Computed values

a-HfO₂ with a surface OH coverage of 6.7 per nm², reaction O-H* + HfCl4 → O-HfCl3* + HCl at a full inhibitor layer of benzoic acid (bound by PhCOOH + OH* → C7H5O2* + H2O; 5.0 per nm²), 1.19 nm² cell, gas at 10 Pa
functional: transition-state theory on HSE06-D3(BJ)//r2SCAN+rVV10
remark: not checked against measurements; from a constrained structure, not a true saddle; one patch of a glass that a learned potential made; the final products' energy is unknown; with estimated vibrations
log10 of the net rate per site in s⁻¹ at 150 °C, ignoring competing reactions: -43.6
log10 of the net rate per site in s⁻¹ at 250 °C, ignoring competing reactions: -35.5
log10 of the net rate per site in s⁻¹ at 350 °C, ignoring competing reactions: -30.0

a-SiO₂ with a surface OH coverage of 4.1 per nm², reaction O-H* + Hf(NMe2)4 → O-Hf(NMe2)3* + HNMe2 (Hf(NMe2)4 = tetrakis(dimethylamido)hafnium) at a full inhibitor layer of octylphosphonic acid (bound by OctPO3H2 + OH* → PC8H18O3* + H2O; 4.1 per nm²), less one molecule per cell,, 1.45 nm² cell, gas at 10 Pa
functional: transition-state theory on ωB97M-V//r2SCAN+rVV10
remark: not checked against measurements; an unconfirmed saddle; one patch of a glass that a learned potential made; the reference layer relaxed to a lower form; the separated products may be too high; the slab has a lower form; with estimated vibrations
log10 of the net rate per site in s⁻¹ at 150 °C, ignoring competing reactions: -4.2
log10 of the net rate per site in s⁻¹ at 250 °C, ignoring competing reactions: -4.0
log10 of the net rate per site in s⁻¹ at 350 °C, ignoring competing reactions: -3.8

bare TiN(100), reaction [C6H6N]* + Mo(CO)6 → [C6H6N]Mo(CO)5* + CO at a full inhibitor layer of aniline (bound by aniline → C6H6N* + ½ H2; 4.5 per nm²), less one molecule per cell,, 1.78 nm² cell, gas at 10 Pa
functional: transition-state theory on rev-vdW-DF2//r2SCAN+rVV10
remark: not checked against measurements; its electronic state is in doubt; with estimated vibrations
log10 of the net rate per site in s⁻¹ at 150 °C, ignoring competing reactions: -17.3
log10 of the net rate per site in s⁻¹ at 250 °C, ignoring competing reactions: -14.5
log10 of the net rate per site in s⁻¹ at 350 °C, ignoring competing reactions: -12.6